Calculated properties

1. gaseous BCl2(hfac), name: dichloro(hexafluoroacetylacetonato)borane: ωB97X-D3(BJ) O–B–O interatomic angle 107 deg